{"compound": "dissociation of adsorbed RhCl(CO)2 to adsorbed RhCl(CO) and CO on the Rh(211) surface with NH preadsorbed at a coverage of 7.5 nm⁻²", "system": "1.07 nm² cell", "method": "harmonic transition-state theory on rev-vdW-DF2", "remark": "this method missed its lab check on clean surfaces' barriers; the layer rearranges into a higher form than its reference, and a lower one may exist; an adsorbed state may be short-lived; may be too fast, as any rise to the separated fragments isn't counted", "decadic logarithm of the forward rate coefficient in s⁻¹ at 200 °C": 11.4, "decadic logarithm of the forward rate coefficient in s⁻¹ at 300 °C": 11.7, "decadic logarithm of the forward rate coefficient in s⁻¹ at 400 °C": 11.9}
{"compound": "the reaction N2H4* → NH2NH* + H* on Mo(321) precovered with 1.2 PhEt per nm²", "system": "1.67 nm² cell, PhEt: ethylbenzene", "method": "harmonic transition-state theory on optB88-vdW//rev-vdW-DF2", "remark": "the same calculation in rev-vdW-DF2 missed its lab check on clean surfaces' barriers", "decadic logarithm of the forward rate coefficient in s⁻¹ at 200 °C": 8.5, "decadic logarithm of the forward rate coefficient in s⁻¹ at 300 °C": 9.3, "decadic logarithm of the forward rate coefficient in s⁻¹ at 400 °C": 9.9, "log10 k_b (s⁻¹ per site, unit coverages) at 300 °C": -1.9}